Simulation summary

formula, space group, system, functional, remark, result
monoclinic GdNbO4 (gadolinium niobate), No. 15, "substitutional tantalum impurity at the niobium site, site fraction 1/4", DFT (r2SCAN), -, M_tot per cell 28 μB; maximum atom-resolved spin moment 6.750 μB
orthorhombic ordered In0.4Al0.6P0.2Sb0.8, No. 44, "substitutional tin impurity at the antimony site (site 2 of 4), site fraction 1/20", DFT (LDA), doubtful, M_tot per cell 0.000 μB; maximum atom-resolved spin moment 0.000 μB
cubic Br6 Cs2 Ge1, No. 225, "neutral antisite bromine on the germanium sublattice, supercell size: 36 atoms", r2SCAN+rVV10, -, M_tot per cell 1 μB; maximum atom-resolved spin moment 0.338 μB
rhombohedral Al5 Ga1 P6, No. 146, "substitutional nickel impurity at the aluminum site (site 2 of 3), site fraction 1/20", DFT (r2SCAN), -, M_tot per cell 3 μB; maximum atom-resolved spin moment 1.319 μB
EuLaI4, C2/c, "S substituting for I (site 2 of 2), 1 in 16", DFT (PBEsol), -, M_tot per cell 27.82 μB; maximum atom-resolved spin moment 6.940 μB
delafossite copper indium oxide, -, "substitutional palladium impurity at the indium site, site fraction 1/7", PBEsol+SOC, -, M_tot per cell 0.942 μB; maximum atom-resolved spin moment 0.520 μB; largest magnitude of the atomic orbital moment μL 0.038 μB
Li2TiTeO6, R3, "Mn substituting for Li (3-fold site), 1 in 8", mBEEF, "doubtful: the moment doesn't fit the electron count, so bands are partly filled on this k-mesh", M_tot per cell 4.889 μB; maximum atom-resolved spin moment 4.508 μB
2H β-gallium selenide, -, "substitutional ruthenium impurity at the gallium site, site fraction 1/16", r2SCAN+D3(BJ), -, M_tot per cell 1 μB; maximum atom-resolved spin moment 0.650 μB
rhombohedral Na2 O6 Si1 Te1, No. 146, "neutral missing tellurium atom, supercell size: 40 atoms", DFT (PBEsol), doubtful: two programs disagree under PBEsol, M_tot per cell 6 μB
Cu2MnSiSe4, I-42m, "neutral Li interstitial, 32-atom cell", vdW-DF2, -, M_tot per cell 19 μB; maximum atom-resolved spin moment 4.034 μB
monoclinic Fe1 Li1 Mg1 O3, No. 5, "substitutional tin impurity at the iron site, site fraction 1/8", r2SCAN-L, -, M_tot per cell 4.009 μB; maximum atom-resolved spin moment 3.892 μB
rhombohedral Be1 Cd3 S2 Te2, No. 160, "neutral missing beryllium atom, supercell size: 32 atoms", hybrid DFT (HSE06), doubtful, M_tot per cell 2 μB
rhombohedral ordered AlP0.2Sb0.8, No. 160, "substitutional lead impurity at the aluminum site (site 1 of 5), site fraction 1/20", r2SCAN+rVV10, "doubtful: the moment doesn't fit the electron count, so bands are partly filled on this k-mesh", M_tot per cell 0.556 μB; maximum atom-resolved spin moment 0.081 μB
tetragonal Al2 S1 Se2, No. 109, "substitutional arsenic impurity at the sulfur site, site fraction 1/6", DFT (PBEsol), -, M_tot per cell 1 μB; maximum atom-resolved spin moment 0.404 μB
Rb2CdSe2O6, R-3m, "P substituting for O, 1 in 24", DFT (PBEsol), -, M_tot per cell 1 μB; maximum atom-resolved spin moment 0.405 μB
Lu2SiO5, P21/c, "W substituting for Lu (site 2 of 2), 1 in 8", r2SCAN+D3(BJ), -, M_tot per cell 3 μB; maximum atom-resolved spin moment 1.680 μB